CaPtSn (space group P-62m); DFT-r2SCAN; E_form -0.96 eV per atom
RbK3As2O5 (space group Cm); DFT-r2SCAN; E_form -1.71 eV per atom
Mg1 Pd4 Sc2 Y1 (space group R-3m); DFT-r2SCAN; E_form -0.84 eV per atom
C14H12Co3N2O12 (space group P-1); r2SCAN+rVV10; E_form -0.65 eV per atom
Cd2 Np1 O6 Y1 (space group R3); r2SCAN+U; E_form -2.63 eV per atom
Ca1 Cu4 Rh1 (space group F-43m); DFT-r2SCAN; E_form -0.08 eV per atom
KNaCuBr4 (space group P21/m); r2SCAN+U+rVV10; E_form -1.22 eV per atom
Br4 Cu1 Li2 (space group C2/m); r2SCAN+U; E_form -1.17 eV per atom
Te3 Zr2 (space group C2/m); r2SCAN+rVV10; E_form -1.05 eV per atom
Al1 Pt3 Zn2 (space group P-3m1); DFT-r2SCAN; E_form -0.73 eV per atom
In2 Pd5 Ti1 (space group I4/mmm); DFT-r2SCAN; E_form -0.56 eV per atom
Cu2 La8 Ru1 (space group C2/m); DFT-r2SCAN; E_form -0.11 eV per atom
In3 Sr2 Zn1 (space group Pmm2); DFT-r2SCAN; E_form -0.50 eV per atom
Ca2 K3 O6 Sb1 (space group C2/m); DFT-r2SCAN; E_form -2.26 eV per atom
Au1 K1 O8 Se2 (space group C2/m); DFT-r2SCAN; E_form -0.78 eV per atom
Co4 Si10 Y5 (space group P4/mbm); DFT-r2SCAN; E_form -0.68 eV per atom
Ba1 Ga1 In2 Mg1 (space group I-4m2); DFT-r2SCAN; E_form -0.44 eV per atom
Br8 Ga3 K1 (space group C2/m); r2SCAN+rVV10; E_form -1.05 eV per atom
Ni8 Pd1 Sc3 (space group R3m); DFT-r2SCAN; E_form -0.45 eV per atom
C18H20CuN2O4 (space group P-1); r2SCAN+rVV10; E_form -0.17 eV per atom
Pd5 Si4 Sr2 (space group Cmce); DFT-r2SCAN; E_form -0.78 eV per atom
TlHg2UF6 (space group Fm-3m); r2SCAN+U; E_form -2.62 eV per atom
K3Y2TiS6 (space group C2/m); DFT-r2SCAN; E_form -1.96 eV per atom
scandium trihydroxide (space group R-3); DFT-r2SCAN; E_form -2.06 eV per atom; vs observed: Sc(OH)3 (cubic, Im-3): formation enthalpy = -1376 kJ/mol